DFT results

## orthorhombic Al2STe2 (Imm2)
optB88-vdW results
direction-averaged hole mass m_h (harmonic mean): 0.557 mₑ

## monoclinic palladium tantalum selenide (PdTa2Se6) (C2/m)
r2SCAN+D3(BJ) results
heat of formation: -0.68 eV per atom

## SiCoGe (Pnma), -1% uniaxial strain along [010]
N12 results
computed bandgap energy: 0.00 eV

## trigonal InGa2TeSe2 (P3m1), pressurized to 1 GPa
r2SCAN+D3(BJ) results
V/N: 27.1 Å³/atom

## YLuN2 (P-3m1), +2.4% biaxial strain in the (0001) plane
SCAN0 results
computed min. direct gap: 2.572 eV

## VRu2NbN4 (P3m1)
r2SCAN meta-GGA results
V/N: 10.0 Å³/atom

## hexagonal YIr2In intermetallic (P6_3/mmc)
HSE06 hybrid DFT results
computed bandgap energy: 0.00 eV

## trigonal ZrTa2Se4Te2 (P3m1)
HSE06 hybrid DFT results
computed bandgap energy: 0.00 eV